DFT results

Q: What does GFN1-xTB (tight binding) give for zinc-blende SiGe [F-43m] (+1.5% uniaxial strain along [110])?
A: The elastic strain energy is 1.621 meV/atom and the longitudinal stress in uniaxial tension (+) or compression (−) is 1.524 GPa.

Q: What does LDA give for lead hafnate [R3m] (biaxial ε_∥ = -2.25%, (0001) plane)?
A: The elastic strain energy is 13.44 meV/atom and the mean biaxial stress (tension positive) is -7.105 GPa.

Q: What does MACE-MPA-0 (machine-learned potential) give for Na3In2GaO6 [P-31m] (-1% uniaxial strain along [0001])?
A: The elastic strain energy is 0.773 meV/atom and the longitudinal stress in uniaxial tension (+) or compression (−) is -2.012 GPa.

Task: estimate the GGA-PBEsol result for La₄S₂TeSeH₄ [C2/m] (biaxial ε_∥ = -0.75%, (010) plane).
Answer: elastic strain energy 1.064 meV/atom and mean biaxial stress (tension positive) -1.220 GPa

Q: What does PET-OMat-S (machine-learned potential) give for KHI2 [I4/mcm] (+1.5% biaxial strain in the (001) plane)?
A: The elastic strain energy is 1.315 meV/atom and the mean biaxial stress (tension positive) is 0.366 GPa.

Task: estimate the GGA-PBEsol result for Mg2CdZnTe4 [Pmm2] (+1.12% shear strain between [010] and [100]).
Answer: elastic strain energy 0.108 meV/atom and tangential stress 0.096 GPa

Task: estimate the PET-OMat-S+D3(BJ) (machine-learned potential) result for Au2N2C2SO [Pm] (+2% biaxial strain in the (001) plane).
Answer: elastic strain energy 0.846 meV/atom and mean biaxial stress (tension positive) 0.375 GPa

Q: What does LDA give for scheelite calcium tungstate (biaxial ε_∥ = +1.5%, (001) plane)?
A: The elastic strain energy is 3.160 meV/atom and the mean biaxial stress (tension positive) is 2.965 GPa.

Task: estimate the r²SCAN result for GaAl3N4 [P3m1] (+2.4% uniaxial strain along [0001]).
Answer: elastic strain energy 6.802 meV/atom and longitudinal stress in uniaxial tension (+) or compression (−) 8.732 GPa

Q: What does PET-MAD-S 1.6+D3(BJ) (machine-learned potential) give for Rb₂AuH₅ [I4mm] (biaxial ε_∥ = +2.4%, (001) plane)?
A: The elastic strain energy is 1.607 meV/atom and the mean biaxial stress (tension positive) is 0.620 GPa.

Q: What does PET-MAD-S 1.6 (machine-learned potential) give for SnSi7 [P-4m2] (+2.4% biaxial strain in the (001) plane)?
A: The elastic strain energy is 10.04 meV/atom and the mean biaxial stress (tension positive) is 3.013 GPa.

Q: What does r2SCAN+D3(BJ) give for InGa₅Te₃Se₃ [Cm] (-1% strain applied along the [010] axis)?
A: The elastic strain energy is 0.632 meV/atom and the longitudinal stress in uniaxial tension (+) or compression (−) is -0.723 GPa.

Q: What does GGA-PBEsol give for ordered Ge₀.₃₇₅Si₀.₆₂₅ [P4̄m2] (+3.6% biaxial strain in (110), no Poisson relaxation)?
A: The elastic strain energy is 30.80 meV/atom and the mean biaxial stress (tension positive) is 6.064 GPa.

Q: What does GGA-PBEsol give for zinc-blende BeS [F-43m] (+2% uniaxial strain along [001], other dimensions held)?
A: The elastic strain energy is 2.494 meV/atom and the longitudinal stress in uniaxial tension (+) or compression (−) is 3.149 GPa.

Q: What does MACE-MPA-0 (machine-learned potential) give for Sr₂Ca₂Ru₄SiGe₃ [I4mm] (+2.4% biaxial strain in (001), no Poisson relaxation)?
A: The elastic strain energy is 13.68 meV/atom and the mean biaxial stress (tension positive) is 3.978 GPa.

Task: estimate the WC result for delafossite YCuO₂ [R3̄m] (biaxial ε_∥ = +0.8%, (0001) plane).
Answer: elastic strain energy 1.122 meV/atom and mean biaxial stress (tension positive) 1.473 GPa